tetragonal Zr$_{4}$MoSi$_{3}$ [I4/mcm, #140]
functional: r²SCAN
mass per unit volume: 6.34 g/cm3
cohesive energy: 6.11 eV/atom
density of states at the Fermi energy: 0.41 per eV per atom

cubic LiYTe$_{2}$ [Fm$\bar{3}$m, #225]
functional: GGA-PBE
mass per unit volume: 5.43 g/cm3
cohesive energy: 3.67 eV/atom
density of states at the Fermi energy: 0.22 per eV per atom